Calculated properties

[PBEsol] manganese titanium nitride MnTiN2 (P6_3/mmc) (remark: not the ground state): density ρ = 6.244 g/cm^3, average nearest-neighbor distance ⟨dNN⟩ = 2.034 Å, lattice parameter a = 2.889 Å, c = 9.623 Å, mean distance d_avg of the 6 nearest atoms from the Mn site = 2.010 Å